First-principles data

Q: What does DFT (PBEsol) give for tungsten at the zirconium position (WZr) in monoclinic Zr2Hf3CN4 [C2/m] (1/6 substitution)?
A: The substitution energy E_sub is 2.7 eV.

Q: What does AM05 give for tin at the gallium position (SnGa) (site 2 of 3) in orthorhombic AlGa4Au3Ca2 [C222] (1/12 substitution) (remark: doubtful: it includes the strain energy of another functional's geometry)?
A: The substitution energy E_sub is 0.3 eV.